[HSE06] cubic Ti3GaN4 (Pm-3m) (remark: doubtful: it includes the strain energy of another functional's geometry): energy of mixing from GaN and TiN in the Fm-3m structure = 124.2 meV/atom